Computed values

r²SCAN run on HgMg3Li (Cmcm), (001) slab finished: work function = 3.90 eV
r²SCAN run on Sc2Mg2Rh (I4/mmm) finished: root-mean-square Fermi velocity = 4.59 10⁵ m/s, plasma frequency along a = 4.27 eV, plasma frequency along b = 4.27 eV, plasma frequency along c = 2.87 eV
G0W0 from r2SCAN run on Zn3WN4 (Pmn21) finished: complexity factor of the holes by G0W0 = 0.9, hole mass by G0W0, in the lightest direction = 1.12 mₑ, hole mass by G0W0, in the heaviest direction = 1.66 mₑ, assured complexity factor of the holes by G0W0 = 0.9, assured density-of-states mass of the holes by G0W0 = 1.31 mₑ
r²SCAN run on chalcopyrite InGaP2 (I-42d), (110) surface finished: surface energy = 0.79 J/m2
r2SCAN+rVV10 run on In4S (I4/m), (110) surface finished: work function = 3.88 eV
r²SCAN run on Sr2Sn (Pnma) finished: electronic permittivity by r2SCAN = 13.38
r2SCAN+U run on V2GdK2RbO8 (P-3m1), (0001) slab (remark: may be polar) finished: surface energy = 0.77 J/m2
HSE06 run on Na2CsP (Pmmn) finished: calculated band gap = 0.93 eV